r²SCAN+rVV10//rev-vdW-DF2 gives HCHO adsorbed on the Hf/N termination of HfN(100) (remark: the same calculation in rev-vdW-DF2 missed its lab check; the program warned about an electronic state) an adsorption energy, with more negative values meaning stronger binding of -2.88 eV and a formation energy E_f with respect to gaseous CH4, H2O and H2 of -0.27 eV.
r²SCAN+rVV10//rev-vdW-DF2 gives Zn(C2H5)(acac) adsorbed on the Co(0001) surface (acac: acetylacetonate) (remark: the same calculation in rev-vdW-DF2 missed its lab check; a bond is so stretched that an adsorbate may be little more than its pieces; some starts fell apart, so it may be short-lived) an adsorption energy, with more negative values meaning stronger binding of -1.89 eV and a reaction energy to form it from solid zinc and gaseous CH4, H2O and H2 of 5.98 eV.
r²SCAN+rVV10 predicts that CoCp(CO)2 adsorbed on bare NiSi(010), in the setting Pnma, whose b is the shortest axis (associative (non-dissociative) adsorption at 0.89 nm⁻²) (remark: not checked against measurements; partly dissociated, with a bond stretched by over 18%; the thin slab distorts; the surface is metastable, as it has a lower form; a bond of the surface opens) has an E_ad (negative values indicate attraction to the surface) of -2.59 eV.
vdW-DF2 predicts that SiMe3(OEt) adsorbed on bare Cu(111) (associative (non-dissociative) adsorption at 0.67 nm⁻²) (remark: the same calculation in r2SCAN+rVV10 missed its lab check) has an E_ad (negative values indicate attraction to the surface) of -0.51 eV.
rev-vdW-DF2 gives Cu(acac)2 adsorbed on Al-terminated θ-CuAl2(001) precovered with 15.9 Al per nm² (1.83 nm² cell, acac: acetylacetonate) (remark: this method missed its lab check on clean surfaces; a bond is so stretched that an adsorbate may be little more than its pieces; an adsorbed state may be short-lived; it may split as it lands) an adsorption energy, with more negative values meaning stronger binding of -4.30 eV and a change in adsorbate binding energy from the clean surface (positive = weakened, negative = strengthened) of 0.12 eV.
rev-vdW-DF2 predicts that diethylzinc on clean Ta(110) (associative (non-dissociative) adsorption at 0.81 nm⁻²) (remark: the same calculation in r2SCAN+rVV10 missed its lab check; at best metastable, as a reacted form is lower in r2SCAN+rVV10) has an E_ad (negative values indicate attraction to the surface) of -1.60 eV.
HSE06-D3//r²SCAN+rVV10 predicts that NMe3 adsorbed on amorphous Si3N4 with 4.3 NH2 and 4.3 NH per nm² (associative (non-dissociative) adsorption at 0.86 nm⁻²) (remark: not checked against measurements; one small patch, and a learned potential made the glass; the surface is metastable, as it has a lower form) has an E_ad (negative values indicate attraction to the surface) of -0.57 eV.
ωB97M-V//r²SCAN+rVV10 gives EtOH adsorbed on hydroxylated α-Al2O3(0001), with 15.3 bridging OH per nm² (associative (non-dissociative) adsorption at 0.73 nm⁻²) (remark: not checked against measurements) an E_ad (negative values indicate attraction to the surface) of -0.74 eV.